DFT results

[HSE06 hybrid DFT] tetragonal Zr4NbN4 (I4/m): density of states within about 0.4 eV of the Fermi level = 0.261 states/eV per atom
[PET-OMat-S (machine-learned potential)] tetragonal K2MnI2Cl4 (I4/mmm): energy of formation = -1.37 eV per atom
[r2SCAN meta-GGA] monoclinic RaIrPtSe4O2 (C2): mean distance from O to its 2 nearest neighbours = 2.024 Å, mean distance from Se to its 2 nearest neighbours = 2.469 Å
[r2SCAN+D3(BJ)] monoclinic HfZr2Pt2Se10 (C2/m): energy of formation = -1.09 eV per atom
[DFT (PBEsol)] tetragonal LiAgGa2S4 (I-4): volume = 20.3 Å³ per atom
[PBEsol+DMFT] orthorhombic SrCuO2, substitutional Rb impurity at the Sr site, 12.5% Rb-doped: largest lasting moment of a d shell in the paramagnet = 0.591 μB, largest instantaneous moment of a d shell = 0.902 μB
[r2SCAN+SOC] Ti5Al2C3 (R-3m), Na substituting for Ti (site 3 of 3), 1 in 20: density of states within about 0.4 eV of the Fermi level = 0.393 states/eV per atom
[r2SCAN+D3(BJ)-ATM+SOC] hexagonal LiBa2AgP2 (P-6m2), (11-20) surface plane, film 11.1 angstroms in thickness: ionization potential = 3.30 eV